Formula & Symmetry & System & Method & Remark & Result & experiment \\
\hline
Ga2SeS & P-6m2, #187 & - & PBE+D3(BJ) & - & formation energy per atom -0.64 eV atom⁻¹ & - \\
La2FeVS6 & Fm-3m & - & MS2 & - & electronic DOS in a window of about ±0.2 eV centered on the Fermi energy 0.721 states/eV per atom; spin polarisation of the electronic states near the Fermi level 99.25 %; maximum spin magnetic moment on a single atom 1.346 Bohr magnetons & - \\
InGaS2 & - & freestanding sheet & HSE06@PBE & doubtful & ionization potential (IP) 7.08 eV & - \\
Al2TaSbO8 & Cm, #8 & - & PBE & - & volume per atom 12.3 A^3/atom & - \\
HfTaSi2 & R-3m, #166 & +2% uniaxial strain along [11-20] & PBE & - & electronic DOS in a window of about ±0.2 eV centered on the Fermi energy 0.546 states/eV per atom; ⟨vF⟩ 4.654 10⁵ m/s; strain energy 2.222 meV per atom; uniaxial stress σ (positive in tension) 2.037 GPa & - \\
HfWSe5 & I4mm & at 1 GPa & PBE & - & volume per atom 39.7 A^3/atom & - \\
FeCoB & Ima2 & - & PBEsol & - & spin polarisation of the electronic states near the Fermi level -24.52 %; maximum spin magnetic moment on a single atom 1.943 Bohr magnetons & - \\
B1 ZnO & - & - & WC & - & hole conductivity effective mass (directional harmonic mean) 0.732 m₀ & ZnO (P63mc): hole mass 0.59 m_e (overall value) \\
MgHgZn2Te4 & P-4m2, #115 & -2.25% uniaxial strain along [100], other dimensions held & HSE06 & - & calculated VBM–CBM gap 1.45 eV & - \\
AgGaOTe & R3m & at 2 GPa & LDA & - & lattice parameter a 3.083 Å; c lattice constant 24.97 Å; crystallographic density Dx 7.787 g/cm^3; average nearest-neighbour interatomic distance 2.490 Å & - \\
Mn6ZnGeC2 & P4/mmm, #123 & +0.5% uniaxial strain along [001] & r2SCAN & - & net spin moment 1.26 Bohr magnetons per atom & - \\
Nb2CN & Pm, #6 & -1% biaxial strain in the (100) plane & PBEsol & - & electronic DOS in a window of about ±0.4 eV centered on the Fermi energy 0.384 states/eV per atom; strain energy 3.934 meV per atom; mean in-plane stress σ∥ (positive = tensile) -6.062 GPa & - \\
In2Ga3AsN4 & P1, #1 & +0.8% uniaxial strain along [001] & HSE06@PBE & - & calculated direct gap Eg,dir 1.120 eV & - \\
Fe3Co & Cmmm, #65 & - & MEAM (force field) & - & volume per atom 11.6 A^3/atom & - \\
anti-CdI2-type Ti2O & - & -3% biaxial strain in the (0001) plane & PBEsol & - & electronic DOS in a window of about ±0.2 eV centered on the Fermi energy 0.378 states/eV per atom & - \\
Hf3C2 & P63/mmc & at 1.5 GPa & r2SCAN & - & electronic DOS in a window of about ±0.2 eV centered on the Fermi energy 0.247 states/eV per atom & - \\